Computed values

| formula | space group | theory | remark | result |
|---|---|---|---|---|
| ordered Mg₀.₂₅Cd₀.₇₅S₀.₇₅Se₀.₂₅ | Fmm2 | MACE-MPA-0 (machine-learned potential) | - | volume 21 Å^3/atom |
| Ru6Al5Ge | Cmmm | PET-MAD-S 1.6 (machine-learned potential) | without LO-TO splitting | ω_max(Γ) 365 cm-1 |